Crystal & System & Method & Remark & Forward activation energy [eV] & Reverse barrier [eV] \\
\hline
•Ga≡N3 defect near the interface of SiO$_2$ on polar-face Al$_{0.25}$Ga$_{0.75}$N & 0.6 Å into the Al0.25Ga0.75N from interface 1, the metal face, (0001), of Al0.25Ga0.75N against SiO2, total charge 0, reaction: Ga-H + H′2 → Ga-H′ + HH′ & RPBE & one path at one site in one model; more than one step, with one saddle converged; not checked against measurements & 0.58 & 0.57 \\
a regular Si-O bond near the interface of SiO2 on Si(001) & 0.7 Å into the amorphous SiO2 from interface 1, total charge 0, reaction: Si-O + NH3 → Si-NH2 + H-O & r2SCAN+rVV10 & one path at one site in one model; the bonds that change differ from those named; more than one step, with one saddle converged; not checked against measurements & 2.34 & 0.70 \\